DFT results

* CF2 on the GaAs(100) 2×2 reconstruction, As-dimer terminated, one H per dimer, coverage 0.78 per nm², reacted: its C on 2 As, inserted into a surface bond, and in the surface 1 As-As bond opened: HSE06-D3//r²SCAN+rVV10 (remark: not checked against measurements; other products may be lower) reactive adsorption energy from the gas (negative if exothermic) -1.88 eV
* SiH3(NMe2) adsorbed on hydroxylated monoclinic ZrO2(001), with 7.5 bridging OH per nm², coverage 0.93 per nm², reacted: SiC2H10N (with H from the surface, on O and Zr): HSE06-D3//r²SCAN+rVV10 (remark: not checked against measurements; other products may be lower) reactive adsorption energy from the gas (negative if exothermic) -1.41 eV